At the r2SCAN + spin-orbit coupling level, electrons in KCaP3O9 (P-6c2) shows a S at carrier concentration 1e+18 cm⁻³ and T = 600 K of -504 uV/K, a S at carrier concentration 1e+19 cm⁻³ and T = 600 K of -308 uV/K and a S at carrier concentration 1e+20 cm⁻³ and T = 600 K of -134 uV/K.
At the r2SCAN and r2SCAN+rVV10 level, Ba₃InAs₃ (barium indium arsenide) (Pnma, No. 62) shows a highest longitudinal-optic (LO) polar mode frequency of 207 cm^-1.
According to r2SCAN, NdCrS₃ (neodymium chromium sulfide) (Pnma, No. 62) (T = 300 K) has a median speed of heat-carrying phonons along the lowest-κ direction of 2.1 km s⁻¹ and a τ_median of heat carriers along the axis of smallest κ of 15 ps.
At the r2SCAN level, BaZn₃(BO₃)₂F₂ (P3̄, No. 147) (remark: without LO-TO splitting) shows a highest-frequency Γ mode without LO–TO splitting of 1248 cm^-1.
According to r2SCAN+U, Na₂Ti₃Cl₈ (sodium titanium chloride) (C2/m, No. 12) (T = 300 K) has a size of cubic forces relative to harmonic forces in per cent for classical thermal motion of 25, a four-phonon share of heat-carrying phonon scattering in per cent of 10 and a percentage contribution of tunneling to thermal conductivity of 14.
According to r2SCAN + spin-orbit coupling, conduction electrons in lanthanum aluminum oxide (LaAlO₃) (I4/mcm, No. 140) has a S at carrier concentration 1e+18 cm⁻³ and T = 600 K of -513 uV/K, a S at carrier concentration 1e+19 cm⁻³ and T = 600 K of -317 uV/K, a S at carrier concentration 1e+20 cm⁻³ and T = 600 K of -139 uV/K and a S at carrier concentration 1e+21 cm⁻³ and T = 600 K of -45 uV/K.
According to HSE06, Na₂MgSiO₄ (Pc, No. 7) has a high-frequency relative permittivity of 2.35, an index of refraction of 1.53, a birefringence magnitude of 0.009, a sub-gap reflectivity R of 0.044 and an electronic polarizability of 7.46 Å³ per formula unit. As measured, Na2MgSiO4 (isometric) has a refractive index of 1.523 (at 589 nm).
According to r2SCAN + spin-orbit coupling, hole carriers in Ag(C₄H₄N₂)(NO₂) (C2/c, No. 15) has a maximum S²σ/τ at room temperature of 8.2 ×10¹⁰ W/(m K² s), a maximum S²σ/τ at 600 K of 12 ×10¹⁰ W/(m K² s) and a maximum S²σ/τ at 900 K of 12 ×10¹⁰ W/(m K² s).
According to r2SCAN+U and PBEsol+U, Ca₂CoHfO₆ (calcium cobalt hafnium oxide) (P2₁/c, No. 14) has a highest longitudinal-optic (LO) polar mode frequency of 702 cm^-1.
According to HSE06 + spin-orbit coupling, hole carriers in AgCuIn₂Te₂Se₂ (C2, No. 5) has a largest ratio of power factor to scattering time at room temperature with a thermopower of at least 100 μV/K in magnitude of 4.6 ×10¹⁰ W/(m K² s) and a largest ratio of power factor to scattering time at 600 K with a thermopower of at least 100 μV/K in magnitude of 18 ×10¹⁰ W/(m K² s).
According to r2SCAN+U, CuNiCr₂O₈ (copper nickel chromium oxide) (C2/m, No. 12) has a ΔEf of -1.46 eV atom⁻¹.
At the r2SCAN+U level, CrVO4-type iron(III) phosphate shows a specific heat capacity at constant volume cV (T = 298 K) of 0.645 J g⁻¹ K⁻¹.